First-principles data

1. MnFe₂Ni₉ (space group P-3m1), +0.75% isotropic strain within the (0001) plane: MEAM (force field) volume 11.4 Å³ per atom
2. ordered TiPtGe₀.₅Si₀.₅ (space group Pmn2₁), uniaxial strain ∥ [010]: +0.5%: r2SCAN volume 15.2 Å³ per atom